## Co3NiSi8 [Pmmm]
PET-OMAD-S (machine-learned potential) results
average volume per atom: 12.6 Å³ per atom

## tetragonal Hf2MnCo [I4/mmm]
RPBE results
remark: doubtful: the average over energy may be far from the value at the Fermi level itself, and can even change the other way
near-Fermi-level density of states (DOS, window half-width ≈ 0.4 eV): 0.633 states/eV per atom

## orthorhombic Sc6GaN7 [Immm]
SevenNet-l3i5 (machine-learned potential) results
frequency of the lowest Γ-point optical mode (negative values denote imaginary frequencies): 51.36 cm⁻¹

## orthorhombic WTiC [Pna21]
PET-OMat-S (machine-learned potential) results
frequency of the lowest Γ-point optical mode (negative values denote imaginary frequencies): 102.5 cm⁻¹

## AgAl4 [P-6m2], +2% biaxial strain in the (11-20) plane
PBEsol results
calculated bandgap: 0.00 eV

## rhombohedral BiIn3O6 [R3], +2% isotropic strain within the (0001) plane
LDA results
hole effective mass m_h* harmonically averaged over directions: 2.297 m_e
strain energy: 9.139 meV per atom
average in-plane stress (σ_xx + σ_yy)/2 (tensile > 0): 5.504 GPa

## trigonal SnGe2SeTe2 [P3m1], -1.5% isotropic strain within the (0001) plane
PET-OMAD-S (machine-learned potential) results
average volume per atom: 26.0 Å³ per atom

## orthorhombic InGaAsSb [Pmm2]
PBEsol results
frequency of the lowest Γ-point optical mode (negative values denote imaginary frequencies): 45.64 cm⁻¹

## SnGeRhVS6, isolated sheet
r2SCAN results
remark: doubtful: it includes the strain energy of another functional's geometry
ΔE_f: -0.51 eV/atom

## VSnS4 [Cmmm]
PBEsol results
longest S–neighbour distance in the first coordination sphere: 2.881 angstrom

## rhombohedral NdLa [R-3m]
PBE results
net magnetization: 2.07 Bohr magnetons per atom

## tetragonal KScTi2O6 [P4/mmm]
MACE-MPA-0 (machine-learned potential) results
remark: without LO-TO splitting
highest phonon wavenumber at q = 0 (without LO–TO splitting): 859 cm⁻¹

## trigonal strontium cerate [P3m1], -3% isotropic strain within the (0001) plane
PBE results
out-of-plane strain ε_⊥ for the (0001) orientation: 3.097 %

## tetragonal TiNbN2 [P4/mmm], uniaxial [001] strain of -0.8%
PBE results
average volume per atom: 10.3 Å³ per atom

## orthorhombic InGaPSb [Pmm2], +0.8% isotropic strain within the (010) plane
r2SCAN results
remark: doubtful: so small a gap may close between the k-points
calculated bandgap: 0.04 eV

## cuprite cuprous oxide, uniaxial [001] strain of -1.5%
PBE+D3(BJ) results
calculated bandgap: 0.50 eV
measured: unstrained Cu2O (Pn-3m): band gap 2.17 eV (0 K)

## HfO2 [Pbcn]
PBE results
remark: doubtful
hole effective mass m_h* harmonically averaged over directions: 2.700 m_e

## rhombohedral LiPtF6 [R-3]
rSCAN results
calculated bandgap: 0.00 eV

## PdInSn2 [P-3m1], +2.4% biaxial strain in the (10-10) plane, other dimensions held
PBEsol results
near-Fermi-level density of states (DOS, window half-width ≈ 0.2 eV): 0.418 states/eV per atom
mean magnitude of the group velocity on the Fermi surface: 7.290 10⁵ m/s
strain energy: 10.83 meV per atom
average in-plane stress (σ_xx + σ_yy)/2 (tensile > 0): 3.230 GPa

## rhombohedral aluminum carbide [R-3m]
LDA results
hole effective mass m_h* harmonically averaged over directions: 0.809 m_e

## tetragonal lithium gallium telluride [P4/mmm]
PBEsol results
average volume per atom: 24.0 Å³ per atom

## B2NP [P-6m2]
LDA results
shear modulus (VRH average): 49.82 GPa
Young's modulus (Voigt–Reuss–Hill average): 127.2 GPa
C11: 479.5 GPa
C12: 223.2 GPa
C13: 1.20 GPa
C33: 31.93 GPa

## trigonal Ti5VC4 [P-3m1]
PBE results
near-Fermi-level density of states (DOS, window half-width ≈ 0.2 eV): 0.420 states/eV per atom

## rhombohedral PbSnP2 [R3m]
PBE results
average volume per atom: 32.9 Å³ per atom

## hexagonal Ru3Rh [P-6m2], -0.5% isotropic strain within the (0001) plane
PBEsol results
near-Fermi-level density of states (DOS, window half-width ≈ 0.2 eV): 0.836 states/eV per atom
mean magnitude of the group velocity on the Fermi surface: 5.515 10⁵ m/s
strain energy: 1.505 meV per atom
average in-plane stress (σ_xx + σ_yy)/2 (tensile > 0): -3.607 GPa

## tetragonal gadolinium vanadate [I41/amd], under biaxial strain of +2% in the (001) plane, other dimensions fixed
SevenNet-0 (machine-learned potential) results
strain energy: 8.168 meV per atom
average in-plane stress (σ_xx + σ_yy)/2 (tensile > 0): 4.311 GPa

## rhombohedral Mg3Zn2O5 [R-3m], [1-100], [11-20] shear strain component = +3.38%
vdW-DF2 results
strain energy: 3.428 meV per atom
shear component of the stress tensor: 3.337 GPa

## monoclinic RuCoSi2 [P21], [010], [100] shear strain component = +3.6%
PBE results
near-Fermi-level density of states (DOS, window half-width ≈ 0.2 eV): 0.584 states/eV per atom
spin polarization near the Fermi level: -11.32 %
maximum local spin moment: 0.552 Bohr magnetons

## tetragonal Pb2VO4 [P42/mbc]
PBE+U results
maximum local spin moment: 1.050 Bohr magnetons

## tetragonal TaVS5 [I4mm]
PBE results
remark: doubtful: it includes the strain energy of another functional's geometry
ΔE_f: -0.46 eV/atom

## rhombohedral HgAsSe2 [R-3m]
r2SCAN results
near-Fermi-level density of states (DOS, window half-width ≈ 0.2 eV): 0.457 states/eV per atom
mean magnitude of the group velocity on the Fermi surface: 7.288 10⁵ m/s

## hexagonal tungsten disulfide [P63/mmc], uniaxial [1-100] strain of -1.5%
PBE+D3(BJ) results
remark: doubtful
electron band mass: 0.49 m_e